First-principles data

According to DFT-r2SCAN, CaCuF₄ in P2₁/c, No. 14 has a largest spin moment on one atom of 0.787 μB. According to r2SCAN+D3(BJ), InSeF in C2/m (remark: without LO-TO splitting) has a highest zone-center phonon frequency of 380 cm-1. At the DFT-r2SCAN level, Na₄Ni₅Pd in Cm, No. 8 (remark: doubtful) shows a shear modulus (Hill average) of 24.80 GPa, a Young's modulus (Hill average) of 64.62 GPa, a highest zone-centre vibration of the computed cell of 314.6 cm⁻¹, an energy of mixing from Na2Pd3 and Na2Ni3 in the Immm structure of 0.284 meV/atom, a Poisson's ratio (Hill average) of 0.303 and a longitudinal speed of sound in a polycrystal of 4.368 km/s. At the SevenNet-0 (machine-learned potential) level, Hf₂AlN in R3̄m, No. 166 shows a bulk modulus of 154 GPa.